Simulation summary

a-AlN, reaction Al-N + HF → Al-F + H-N of one molecule with one Al-N bond, at one 2.09 Å bond picked for a low transition state, with the attacked Al bonded to 4 N, and the leaving N to 4 Al at angles of 107°, 107° and 130° to the bond, in the product / r²SCAN+rVV10 (remark: a learned potential made the glass; other bonds change too; the molecule falls apart with no barrier) / distance between the attacked Al and the leaving N: 3.41 Å / distance between the attacked Al and the F of the molecule: 1.89 Å / F(molecule)–H(transferred) distance: 2.10 Å / separation between the departing nitrogen and the hydrogen being transferred: 1.02 Å